Crystal  Symmetry  System  Functional  Remark  Result
WCo7Rh  Imm2, no. 44  -  MACE-MPA-0 (machine-learned potential)  -  Hill shear modulus 118.2 GPa; Hill Young's modulus EH 300.6 GPa; highest Γ-point phonon frequency of the simulation cell 241.3 1/cm; Poisson's ratio νH in the Hill approximation 0.272; longitudinal acoustic velocity (polycrystalline average) 5.851 km s⁻¹; shear sound speed (polycrystalline) 3.275 km s⁻¹
Ba2H3I  P-3m1  neutral F interstitial, 24-atom cell  HSE06  -  theoretical highest occupied to lowest unoccupied eigenvalue gap 1.373 eV; cell spin magnetic moment 1 μ_B; max. atomic spin moment ms 0.316 μ_B
La2Ag3CuAl4  P-4m2  -  r²SCAN  -  lattice parameter a 4.415 Å; cell parameter along the c axis 10.66 Å
ScSb3S6  P2_1/m, no. 11  chlorine at the sulfur position (site 4 of 6), 1 in every 24 substituted  r2SCAN+D3(BJ)+SOC  doubtful: it includes the strain energy of another functional's geometry  ΔE_sub 0.19 eV
Pb8S3SeTe4  R-3m, no. 166  -  r²SCAN  -  lattice parameter a 8.882 Å; cell parameter along the c axis 21.71 Å
Sc2Te3 (scandium(III) telluride)  P2_1/m, no. 11  (010) facet, 4.1 Å thin film  r²SCAN  -  E_vac − E_VBM 5.89 eV
Ga3NAsSb(010) surface  Imm2, no. 44  5.9 Å thin film  r²SCAN  -  surface energy γ 0.53 J/m^2
La2Rh3Co2B4  Fmmm, no. 69  neutral antisite rhodium on the lanthanum sublattice, 33 atoms per supercell, pure elements as reference  vdW-DF-cx  doubtful: it includes the strain energy of another functional's geometry  defect formation energy 2.23 eV
MgTi2Rh3  P4/mmm, no. 123  neutral missing titanium atom, 24-site supercell  PBEsol  -  DOS within ~0.4 eV of EF 0.490 states/eV per atom
ZnCdN12  P1, no. 1  -  r²SCAN  -  average distance d_avg from Cd to the 4 nearest atoms 2.266 Å
Co2Ni3Al2  C2/m, no. 12  neutral missing nickel atom (next to 4 Al, 5 Co and 3 Ni), 28-site supercell  HSE06  -  DOS within ~0.4 eV of EF 0.304 states/eV per atom; degree of spin polarisation around EF -17.61 %; cell spin magnetic moment 18.7 μ_B; max. atomic spin moment ms 2.061 μ_B
MoRu2Al(110) surface  P4/mmm, no. 123  8.4 Å thin film  HSE06  doubtful: it includes the strain energy of another functional's geometry  surface energy γ 2.82 J/m^2
NaRaIrH6  F-43m, no. 216  neutral interstitial oxygen atom, 36-site supercell  r2SCAN0  -  theoretical max. energy gap near EF 1.635 eV; theoretical highest occupied to lowest unoccupied eigenvalue gap 1.101 eV; cell spin magnetic moment 2 μ_B; max. atomic spin moment ms 1.397 μ_B
BaCaAuO2Cl  P2/m  -  HISS  -  theoretical band-gap energy 4.02 eV
Ag7Al  C2/m, no. 12  neutral antisite aluminum on the silver sublattice (next to 12 Ag), 32-site supercell  HSE06  -  DOS within ~0.4 eV of EF 0.253 states/eV per atom
Co4PtNi8  C2/m, no. 12  -  EAM (force field)  -  bulk modulus 187 GPa
Ge11Si5  P1  As substituting for Ge (site 1 of 11), 1 in 44  PET-OMat-S (machine-learned potential)  -  ΔE_sub 0.16 eV
In3Al3PAs5  Pm  Mg substituting for Al (next to 3 As and 1 P), 1 in 6  HSE06  -  ΔE_sub 0.85 eV
Li2PbF6 (lithium hexafluoroplumbate)  P-31m, no. 162  (11-20) facet, 7.6 Å thin film  r²SCAN  -  conduction band minimum below the vacuum level 7.34 eV
Ge3Si3N8  Cc, no. 9  -  LDA  -  cell volume per atom 11.1 Å^3/atom
MgZr2(10-11) surface  C2/m, no. 12  5.5 Å thin film  HSE06  -  E_vac − EF 3.48 eV
KLaSiS4  P21  neutral K-on-La antisite, 28-atom cell  r²SCAN  -  mean outward NN displacement Δr around the defect 0.201 Å; maximum atomic displacement in the host lattice 0.418 Å
double perovskite Pb2CoTeO6  C2/m, no. 12  nickel at the cobalt position, 1 in every 4 substituted  PBEsol  -  ΔE_sub 0.00 eV
MgVO3  Cmcm, no. 63  antimony at the magnesium position, with 12.5% antimony  r²SCAN  -  lattice parameter a 5.269 Å; lattice constant b 10.17 Å; cell parameter along the c axis 5.243 Å; mean distance between the dopant and its 5 nearest neighbours 2.249 Å; relative change in mean atomic volume 1.071 %